Computed values

With DFT (r2SCAN), we obtain for rhombohedral Pt2Cu2Ge (R-3m, no. 166) a rigidity modulus of 55.5 GPa, a modulus of elasticity of 152 GPa, a Poisson ratio of 0.37, a crystal density of 14.3 g/cm^3, a bulk modulus B of 189 GPa and an elastic anisotropy (universal index) of 1.7.

With DFT (r2SCAN), we obtain for orthorhombic KEr2CuSe4 (Cmcm, no. 63) a rigidity modulus of 29.8 GPa, a modulus of elasticity of 74.8 GPa, a Poisson ratio of 0.26, a crystal density of 6.25 g/cm^3, a bulk modulus B of 50.6 GPa and an elastic anisotropy (universal index) of 0.38.

With r2SCAN+rVV10, we obtain for monoclinic CsPuP2S7 (P2_1/c, no. 14) a rigidity modulus of 12.3 GPa, a modulus of elasticity of 31.5 GPa, a Poisson ratio of 0.28, a crystal density of 3.86 g/cm^3, a bulk modulus B of 23.0 GPa and an elastic anisotropy (universal index) of 0.60.

With DFT (r2SCAN), we obtain for Ba3CdTa2O9 (P-3m1) a rigidity modulus of 73.8 GPa, a modulus of elasticity of 190 GPa, a Poisson ratio of 0.28, a crystal density of 7.84 g/cm^3, a bulk modulus B of 146 GPa and an elastic anisotropy (universal index) of 0.01.

With DFT (r2SCAN), we obtain for trigonal Sc3ZrC2Se2 (P3m1, no. 156) a rigidity modulus of 95.2 GPa, a modulus of elasticity of 230 GPa, a Poisson ratio of 0.21, a crystal density of 5.17 g/cm^3, a bulk modulus B of 132 GPa and an elastic anisotropy (universal index) of 0.01.

With DFT (r2SCAN), we obtain for hexagonal GdNiZn (P-62m, no. 189) a rigidity modulus of 33.1 GPa, a modulus of elasticity of 88.5 GPa, a Poisson ratio of 0.34, a crystal density of 8.71 g/cm^3, a bulk modulus B of 90.7 GPa and an elastic anisotropy (universal index) of 0.24.

With r2SCAN+rVV10, we obtain for triclinic C10H14LiN5O3 (P-1, no. 2) a rigidity modulus of 3.0 GPa, a modulus of elasticity of 7.9 GPa, a Poisson ratio of 0.31, a crystal density of 1.33 g/cm^3, a bulk modulus B of 5.5 GPa and an elastic anisotropy (universal index) of 6.3.

With DFT (r2SCAN), we obtain for cubic ScMgCu4 (F-43m, no. 216) a rigidity modulus of 56.1 GPa, a modulus of elasticity of 145 GPa, a Poisson ratio of 0.29, a crystal density of 6.26 g/cm^3, a bulk modulus B of 114 GPa and an elastic anisotropy (universal index) of 0.22.

With r2SCAN+rVV10, we obtain for trigonal La2PdPtSb2 (P3m1, no. 156) a rigidity modulus of 36.6 GPa, a modulus of elasticity of 96.9 GPa, a Poisson ratio of 0.32, a crystal density of 9.07 g/cm^3, a bulk modulus B of 85.4 GPa and an elastic anisotropy (universal index) of 0.36.

Calculations on cubic ordered Mg0.125Cd0.875Te (F-43m, no. 216) with r2SCAN+rVV10 yield a rigidity modulus of 13.5 GPa, a modulus of elasticity of 36.5 GPa, a Poisson ratio of 0.36, a crystal density of 5.52 g/cm^3, a bulk modulus B of 42.1 GPa and an elastic anisotropy (universal index) of 0.99.

With DFT (r2SCAN), we obtain for triclinic RbZnBP2O8 (P-1, no. 2) a rigidity modulus of 18.6 GPa, a modulus of elasticity of 47.5 GPa, a Poisson ratio of 0.27, a crystal density of 3.30 g/cm^3, a bulk modulus B of 34.6 GPa and an elastic anisotropy (universal index) of 2.8. In experiments on it, the density is 3.304 g/cm³ (triclinic, calculated from X-ray cell).

With DFT (r2SCAN), we obtain for orthorhombic Y3ZrP4 (Cmmm, no. 65) a rigidity modulus of 72.3 GPa, a modulus of elasticity of 176 GPa, a Poisson ratio of 0.21, a crystal density of 4.64 g/cm^3, a bulk modulus B of 103 GPa and an elastic anisotropy (universal index) of 0.48.